Computed values

LaPd2Be in Cmcm; DFT-r2SCAN; net magnetic moment 0.00 μB/atom
BeZnCuBS₄ in I4̄, #82, spin-restricted; DFT-PBE; shear modulus 53 GPa; Young's modulus 134 GPa
NiTeO₃·H₂O in Cmc2₁, #36; r²SCAN+U; volume 13.2 Å³/atom
Ru₄NbHoGe₂ in I4₁/amd, #141, spin-restricted; DFT-PBE; shear modulus 83 GPa; Young's modulus 218 GPa
Cu₃LiO₄ in Pm3̄n, #223; DFT-r2SCAN; density 5.71 g/cm³; energy above competing phases 43 meV/atom; cohesive energy 4.06 eV/atom; states at Fermi level 0.29 per eV per atom
PtPoO₄ in P2₁/c, #14; r²SCAN+rVV10; theoretical band gap 0.52 eV
TiIF₃ in P4/nmm, #129; DFT-HSE06; theoretical least direct gap 1.06 eV
SnTi₃C in Pm3̄m, #221; DFT-r2SCAN; formation energy -0.64 eV/atom